- monoclinic ordered Ge0.3Si0.7 [#8], under biaxial strain of -2% in the (100) plane: PBE0@PBE calculated Eg 1.45 eV [lab value: Ge0.3Si0.7 (alloy, amorphous): optical gap 1.5 eV (film, hydrogenated (a-Si1-xGex:H))]
- monoclinic Rb2Cs2NCl [#6]: WC calculated Eg 0.00 eV